Calculated properties

Within RPBE against the same structure relaxed again, MgTe (Pm$\bar{3}$n, No. 223) (compare: structure) is found to have a DFT-RPBE total energy minus that of the lower structure reported for this attempt of 61 meV/atom.